At the PBEsol level, Ag8Al3 (C2/m) shows a lowest ω_opt(Γ) (< 0 if imaginary) of 49.57 1/cm.
According to PET-OMat-S (machine-learned potential), GeSi3C (R-3m) has a lowest ω_opt(Γ) (< 0 if imaginary) of 73.13 1/cm.
According to PBEsol, CoNbTa (Fmmm, no. 69) has a lowest ω_opt(Γ) (< 0 if imaginary) of 111.3 1/cm.
At the PBEsol level, Mn4Cr3 (I4/mmm, no. 139) shows a lowest ω_opt(Γ) (< 0 if imaginary) of -53.54 1/cm.
According to PET-OMat-S (machine-learned potential), Rh4Sc5La (P4/mmm, no. 123) has a lowest ω_opt(Γ) (< 0 if imaginary) of 44.93 1/cm.
At the PBEsol level, RbLiBr2 (Immm) shows a lowest ω_opt(Γ) (< 0 if imaginary) of 21.56 1/cm.
At the PBEsol level, InAg3La3 (P-1, no. 2) (remark: doubtful: it relaxed to a cell whose proportions differ from the given one's by over 8%) shows a lowest ω_opt(Γ) (< 0 if imaginary) of 23.70 1/cm.
According to PBEsol, Zn6CuPtBa2 (R-3m, no. 166) has a lowest ω_opt(Γ) (< 0 if imaginary) of 44.56 1/cm.
According to PBEsol, CsLi2BiBr6 (R-3) has a lowest ω_opt(Γ) (< 0 if imaginary) of 31.23 1/cm.
At the PBEsol level, GaZn2CuSr (Imm2, no. 44) shows a lowest ω_opt(Γ) (< 0 if imaginary) of 78.43 1/cm.
At the EAM (force field) level, TaTi2 (P6/mmm, no. 191) shows a lowest ω_opt(Γ) (< 0 if imaginary) of -88.43 1/cm.
According to PET-OMAD-S (machine-learned potential), Ta2NbWRu2 (Cmmm) has a lowest ω_opt(Γ) (< 0 if imaginary) of 105.8 1/cm.
According to PET-OMat-S (machine-learned potential), WTi5Ge2Si2 (Cmmm, no. 65) has a lowest ω_opt(Γ) (< 0 if imaginary) of -66.87 1/cm.
According to SevenNet-l3i5+D3(BJ) (machine-learned potential), CsMo3Te3 (P63/m) has a lowest ω_opt(Γ) (< 0 if imaginary) of 38.46 1/cm.
At the PBEsol level, Fe4Mn3 (C2/m, no. 12) shows a lowest ω_opt(Γ) (< 0 if imaginary) of 119.7 1/cm.
According to SevenNet-0 (machine-learned potential), BiCuCa (Pnma, no. 62) has a lowest ω_opt(Γ) (< 0 if imaginary) of 35.67 1/cm.